Simulation summary

Q: What does PBEsol give for BaRh₂Ge₂ in I4/mmm, No. 139?
A: The average volume per atom is 20.4 Å³/atom.